Crystal; Case; Method; Remark; Result
Au adatom on free-standing monolayer 2H-MoS2; -; r2SCAN+rVV10; -; stable charge state at midgap Fermi level 0.00 e
Ge(OH)3-OSiH3 + F⁻(aq) (Ge–O cleavage, SiGe oxide cluster model); 1 M etchant, 3 more waters treated explicitly, associative channel; ωB97M-V/C-PCM//B3LYP-D4; this method missed its lab check; "G_rel of the reactant complex (RC) at 25 °C, with the infinitely separated reactants set to zero 1.0 kJ mol⁻¹; Gibbs energy of activation Δ‡G for TS1 measured from the isolated reactants (formation of the Ge-F bond, 25 °C) 9.8 kJ mol⁻¹; free energy ΔG of the reaction intermediate referenced to infinitely separated reactants (adduct, 25 °C) -9.7 kJ mol⁻¹; ΔG_TS2 relative to the free reactants (Ge-O breaking, T = 25 °C) 42.7 kJ mol⁻¹; ΔGPC relative to isolated reactants (T = 25 °C) 6.4 kJ mol⁻¹"
SiMe3(OEt) adsorbed on bare monoclinic WO3(001); coverage 0.92 per nm², intact; r2SCAN+rVV10; "not checked against measurements; at best metastable, as a reacted form is lower in r2SCAN+rVV10"; energy of adsorption, negative when adsorption is favorable -0.82 eV
gas-phase reaction Sc(NiPr2)3 → ScH(NiPr2)2 + iPrN=CMe2; -; transition-state theory on r2SCAN-D4//PBE0-D3(BJ); "not checked against measurements; the saddle lies below the separated products"; "log10 of the first-order rate coefficient at the high-pressure limit, in s⁻¹, at 200 °C 2.6; log10 of the first-order rate coefficient at the high-pressure limit, in s⁻¹, at 300 °C 5.6; log10 of the first-order rate coefficient at the high-pressure limit, in s⁻¹, at 400 °C 6.8"